Simulation summary

Formula, Symmetry, Theory, Result
CaCrO8P2, "C2/m, no. 12", HSE06 hybrid DFT, sizes of the largest moments within atomic spheres (Cr) 1.73 μB
Hf3Ti, Imm2, r2SCAN meta-GGA, volume 21.1 Å³/atom
F4MgV, "Cmmm, no. 65", r²SCAN+U, electron density of states mass 0.55 m_e; effective density of conduction states at 300 K 1e+19 per cm³; distance to the next conduction band of its spin 1.08 eV; hole density of states mass 42 m_e; effective density of valence states at 300 K 6.7e+21 per cm³; distance to the next valence band of its spin 0.07 eV
BiSe5Y6, "C2/m, no. 12", r²SCAN+rVV10, reflectance (450 nm) 23 %; reflectance (550 nm) 17 %; reflectance (633 nm) 40 %; reflectance (650 nm) 46 %